| Compound | Symmetry | Functional | Surface energy [J/m2] |
|---|---|---|---|
| Cu1 Hf3 In1 Ir2 Sb2 (1 0 0) | Imm2, No. 44 | PBEsol | 1.88 |